Simulation summary

Task: estimate the r2SCAN result for CoAl in Pm-3m (under a constant hydrostatic pressure of 4 GPa, in shear on (110) along [001], other stresses relaxed, stress and strain counted from the hydrostatic state) (remark: run without spin, though a magnetic state lies lower at the highest stress).
Answer: interatomic distance of the most elongated Co-Al neighbor pair at 17.5% applied shear strain 2.688 angstrom, interatomic distance of the most elongated Co-Al neighbor pair at 21% applied shear strain 2.750 angstrom, interatomic distance of the most elongated Co-Al neighbor pair at 24.5% applied shear strain 2.812 angstrom, interatomic distance of the most elongated Co-Al neighbor pair at 28% applied shear strain 2.876 angstrom, interatomic distance of the most elongated Co-Al neighbor pair at 31.5% applied shear strain 2.940 angstrom and interatomic distance of the most elongated Co-Al neighbor pair at 35% applied shear strain 3.003 angstrom